DFT results

With DFT-HSE06, we obtain for Zr2Pd2InBi intermetallic (I-42d, no. 122) a computed band gap of 0.59 eV.

With HSE06+D3, we obtain for Sr2SeI2 (R-3m, no. 166) (at the lattice parameters of Sr2TeI2) an elastic constant C33 of 5.42 GPa, an elastic constant C44 of 2.38 GPa and a Poisson's ratio (Hill average) of 0.178.

With rev-vdW-DF2, we obtain for ZrSeTe (C2/m, no. 12) (ε_[010] = +1.6%, uniaxial) a volume of 28.0 Å³/atom.

Calculations on HfMnSe4 (C2/m) with DFT (LDA) yield a density of states within about 0.2 eV of the Fermi level of 0.365 states/eV per atom, a spin polarisation near the Fermi level of -8.84 % and a largest spin moment on one atom of 2.862 μB.

With DFT-r2SCAN, we obtain for Ce2Pt4ZnSn3 intermetallic (P-4m2, no. 115) a net magnetic moment of 0.19 μB/atom.

Calculations on CsCl-type SrO with WC yield a hole mass (harmonic mean over directions) of 0.740 m_e.

With PET-OMat-S (machine-learned potential), we obtain for Ba2SrMgTe4 (P2/m) a formation energy of -1.47 eV/atom.

Calculations on molybdenum boride (MoB4) (Immm, no. 71) with PET-OMat-S (machine-learned potential) yield a shear modulus (Hill average) of 222.0 GPa, a Young's modulus (Hill average) of 513.1 GPa, a Poisson's ratio (Hill average) of 0.156, a longitudinal speed of sound in a polycrystal of 10.04 km/s, a transverse speed of sound in a polycrystal of 6.410 km/s and an elastic Debye temperature of 1025 K.

With DFT (LDA), we obtain for titanium vanadium oxide (TiVO4) (I-4m2, no. 119) (at the lattice parameters of TiNbO4) a net magnetic moment of 0.17 μB/atom.

Calculations on scandium gallium magnesium oxide (ScGaMgO4) (R3m, no. 160) with MACE-MPA-0 (machine-learned potential) yield a shear modulus (Hill average) of 63.46 GPa, a Young's modulus (Hill average) of 167.3 GPa, an elastic constant C11 of 241.7 GPa, an elastic constant C12 of 124.1 GPa, an elastic constant C13 of 104.9 GPa and an elastic constant C33 of 229.9 GPa.

With DFT-r2SCAN, we obtain for Sr3Pd7Cu2 intermetallic (R-3m, no. 166) (under 2.5 GPa) a volume of 18.4 Å³/atom.

With DFT-r2SCAN, we obtain for La2Co2ZnCd (P-3m1) (on the lattice of La2Pd2ZnCd) a computed band gap of 0.00 eV.